Calculated properties

formula & symmetry & system & theory & remark & result \\
\hline
ScNi$_2$B$_2$C (scandium nickel borocarbide) & I4/mmm, no. 139 & (1 0 0) facet, 6.7 Å film & HSE & doubtful: it includes the strain energy of another functional's geometry & γ$_{surf}$ 2.43 J m-2 \\
Sc$_4$Au$_3$Ge(10$\bar{1}$0) & R$\bar{3}$m, no. 166 & 6.8 Å film & GGA-PBEsol & - & γ$_{surf}$ 1.33 J m-2 \\
Cu3Au-type MnPt$_3$ & - & - & r²SCAN & doubtful & spin polarization near the Fermi level 11.29 % \\
Ti$_4$ZnGa$_{11}$ & P4mm, no. 99 & point defect Hf$_{Ti}$ (site 2 of 4), 12.5% Hf & r²SCAN & - & lattice parameter a 3.846 Å; lattice parameter c 16.75 Å; average distance from the dopant site to its 12 nearest neighbors 2.852 Å; change in average atomic volume 1.190 % \\
Ta$_2$RuCo$_5$ & Cmmm, no. 65 & point defect W$_{Ta}$, 1 in 8 & r²SCAN & - & density of states within about 0.4 eV of the Fermi energy 0.886 states/eV per atom \\
Y$_4$CoPd(0 1 0) & C2/c, no. 15 & 13.1 Å film & r²SCAN & - & work function φ 3.03 eV \\
SrRh$_2$O$_6$ & P$\bar{3}$1m, no. 162 & - & GGA-PBEsol & doubtful & mean atomic volume 13.4 Å^3/atom \\
SrCa$_4$Ag$_2$(1 0 0) & P2$_1$/m, no. 11 & 7.7 Å film & MS0 & doubtful: it includes the strain energy of another functional's geometry & γ$_{surf}$ 0.57 J m-2 \\